Calculated properties

La migration by the vacancy mechanism in ZrB2 (P6/mmm) (on Zr's site, paired with a vacancy of Zr, rich limits set by the pure elements or spontaneous vacancies, ignoring other compounds) was studied in DFT (r2SCAN) (remark: this method missed its lab check; may not be converged with the cell's size; diffusion in real samples may be far faster), where its Ea for diffusion, equilibrium cv, Zr-rich equals 11.00 eV and its Ea for diffusion, equilibrium cv, B-rich equals 7.80 eV.